DFT results

| compound | symmetry | theory | result |
|---|---|---|---|
| CaMgHfZrN4 | No. 10 | PET-OMat-S (machine-learned potential) | G_H 118.2 GPa; isotropic Young's modulus in the Voigt–Reuss–Hill (VRH) scheme 287.7 GPa; highest Γ-point phonon frequency of the simulation cell 652.7 cm^-1; mixing energy relative to Mg2HfZrN4 and Ca2HfZrN4 in the P2/m structure 38.00 meV per atom; ν_H 0.217; longitudinal wave speed c_L in a polycrystal 7.104 km s⁻¹ |
| Ti2IrSi2 | No. 71 | PET-OMat-S (machine-learned potential) | G_H 91.49 GPa; isotropic Young's modulus in the Voigt–Reuss–Hill (VRH) scheme 234.6 GPa; ν_H 0.282; longitudinal wave speed c_L in a polycrystal 6.275 km s⁻¹; v_t (polycrystal) 3.458 km s⁻¹; Debye temperature from elastic constants 465.9 K |
| BaCaSnBi | No. 47 | PET-OMAD-S (machine-learned potential) | G_H 22.09 GPa; isotropic Young's modulus in the Voigt–Reuss–Hill (VRH) scheme 54.50 GPa; ν_H 0.234; longitudinal wave speed c_L in a polycrystal 3.139 km s⁻¹; v_t (polycrystal) 1.850 km s⁻¹; Debye temperature from elastic constants 191.3 K |
| BaCaAuBi | F-43m | PET-OMAD-S (machine-learned potential) | G_H 9.79 GPa; isotropic Young's modulus in the Voigt–Reuss–Hill (VRH) scheme 27.10 GPa; c11 74.30 GPa; c12 21.37 GPa; c44 4.27 GPa; ν_H 0.384 |
| V4B2SnGe | No. 187 | PET-MAD-S 1.6 (machine-learned potential) | G_H 107.1 GPa; isotropic Young's modulus in the Voigt–Reuss–Hill (VRH) scheme 259.1 GPa; c11 262.2 GPa; c12 70.85 GPa; c13 104.9 GPa; c33 253.0 GPa |
| SrAgSi3 | No. 107 | MACE-MPA-0 (machine-learned potential) | G_H 23.00 GPa; isotropic Young's modulus in the Voigt–Reuss–Hill (VRH) scheme 61.85 GPa; c11 84.67 GPa; c12 50.58 GPa; c13 55.90 GPa; c33 111.7 GPa |
| Sr5CaGeO8 | Immm | GGA-PBEsol | G_H 58.76 GPa; isotropic Young's modulus in the Voigt–Reuss–Hill (VRH) scheme 147.0 GPa; highest Γ-point phonon frequency of the simulation cell 488.9 cm^-1; mixing energy relative to Ca6GeO8 and Sr6GeO8 in the Fm-3m structure 12.86 meV per atom; ν_H 0.251; longitudinal wave speed c_L in a polycrystal 6.136 km s⁻¹ |
| La2AlSi2 | No. 71 | PET-OMat-S (machine-learned potential) | G_H 41.32 GPa; isotropic Young's modulus in the Voigt–Reuss–Hill (VRH) scheme 102.7 GPa; ν_H 0.243; longitudinal wave speed c_L in a polycrystal 4.869 km s⁻¹; v_t (polycrystal) 2.838 km s⁻¹; Debye temperature from elastic constants 327.8 K |
| WMo2Ta | No. 123 | PET-OMAD-S (machine-learned potential) | G_H 91.61 GPa; isotropic Young's modulus in the Voigt–Reuss–Hill (VRH) scheme 244.7 GPa; c11 405.7 GPa; c12 171.6 GPa; c13 169.0 GPa; c33 399.2 GPa |
| SrOsRuO6 | P312 | MACE-MPA-0 (machine-learned potential) | G_H 31.64 GPa; isotropic Young's modulus in the Voigt–Reuss–Hill (VRH) scheme 83.62 GPa; highest Γ-point phonon frequency of the simulation cell 583.6 cm^-1; mixing energy relative to SrRu2O6 and SrOs2O6 in the P-31m structure -21.85 meV per atom; ν_H 0.321; longitudinal wave speed c_L in a polycrystal 4.474 km s⁻¹ |
| PtSn3S8 | No. 166 | PET-MAD-S 1.6 (machine-learned potential) | G_H 29.26 GPa; isotropic Young's modulus in the Voigt–Reuss–Hill (VRH) scheme 72.74 GPa; c11 85.19 GPa; c12 26.10 GPa; c13 23.99 GPa; c33 107.4 GPa |
| MgCuAgHfTe4 | No. 82 | PET-MAD-S 1.6 (machine-learned potential) | G_H 9.86 GPa; isotropic Young's modulus in the Voigt–Reuss–Hill (VRH) scheme 27.58 GPa; highest Γ-point phonon frequency of the simulation cell 238.4 cm^-1; mixing energy relative to MgCu2HfTe4 and MgAg2HfTe4 in the I-42m structure -2.621 meV per atom; ν_H 0.398; longitudinal wave speed c_L in a polycrystal 3.167 km s⁻¹ |
| Pb4SSe2Te | C2/m | PET-OMAD-S (machine-learned potential) | G_H 25.32 GPa; isotropic Young's modulus in the Voigt–Reuss–Hill (VRH) scheme 64.44 GPa; ν_H 0.272; longitudinal wave speed c_L in a polycrystal 3.136 km s⁻¹; v_t (polycrystal) 1.754 km s⁻¹; Debye temperature from elastic constants 189.4 K |
| RbMgAsBr5Cl | No. 1 | PET-OMat-S (machine-learned potential) | G_H 6.23 GPa; isotropic Young's modulus in the Voigt–Reuss–Hill (VRH) scheme 16.26 GPa; highest Γ-point phonon frequency of the simulation cell 270.6 cm^-1; mixing energy relative to RbMgAsCl6 and RbMgAsBr6 in the P312 structure -0.266 meV per atom; ν_H 0.304; longitudinal wave speed c_L in a polycrystal 2.625 km s⁻¹ |
| PbGe5 | No. 44 | SevenNet-0 (machine-learned potential) | G_H 10.91 GPa; isotropic Young's modulus in the Voigt–Reuss–Hill (VRH) scheme 30.22 GPa; ν_H 0.385; longitudinal wave speed c_L in a polycrystal 3.178 km s⁻¹; v_t (polycrystal) 1.373 km s⁻¹; Debye temperature from elastic constants 153.4 K |
| Cs2Al2Se3S | Pm | GGA-PBEsol | G_H 5.35 GPa; isotropic Young's modulus in the Voigt–Reuss–Hill (VRH) scheme 14.15 GPa; highest Γ-point phonon frequency of the simulation cell 471.4 cm^-1; mixing energy relative to CsAlS2 and CsAlSe2 in the Ama2 structure -2.434 meV per atom; ν_H 0.323; longitudinal wave speed c_L in a polycrystal 2.457 km s⁻¹ |